Calculated properties

hybrid DFT (HSE06) run on ScAlTeO6 [P-31c, No. 163] finished: optical dielectric constant = 3.62, refraction index = 1.90, birefringence = 0.056, electronic zero-frequency reflectivity R(0) = 0.097, electronic contribution to the polarizability = 10.8 Å³ per formula unit
r2SCAN+U and HSE06 run on barium calcium nickel fluoride (Ba2CaNi3F12) [R-3m, No. 166] (remark: has imaginary modes) finished: optical dielectric constant = 2.35, refraction index = 1.53, birefringence = 0.014, electronic zero-frequency reflectivity R(0) = 0.044, electronic contribution to the polarizability = 18.7 Å³ per formula unit, highest infrared-active longitudinal optical mode frequency = 544 1/cm